Q: What does r²SCAN+D4 give for C6H8N10 (P21/c)?
A: The magnitude of the lattice energy is 226.3 kJ/mol.

Task: estimate the r²SCAN+D4 result for C6H8O2N3Cl (P21/c).
Answer: magnitude of the lattice energy 107.3 kJ/mol

Q: What does r²SCAN+D4 give for C12N2Br2F8 (P21/c)?
A: The magnitude of the lattice energy is 136.7 kJ/mol.

Task: estimate the r²SCAN+D4 result for CF4 (C2/c).
Answer: magnitude of the lattice energy 21.1 kJ/mol

Task: estimate the rev-vdW-DF2 result for PF5 (P63/mmc).
Answer: magnitude of the lattice energy 32.8 kJ/mol

Task: estimate the r²SCAN+D4 result for Sb2C4O5F12 (C2/c).
Answer: magnitude of the lattice energy 121.4 kJ/mol

Task: estimate the r²SCAN+D4 result for ZnC5PO3NH6Cl2 (P21/c).
Answer: magnitude of the lattice energy 439.0 kJ/mol

Q: What does r²SCAN+D4 give for C3O6N8 (P21212)?
A: The magnitude of the lattice energy is 111.9 kJ/mol.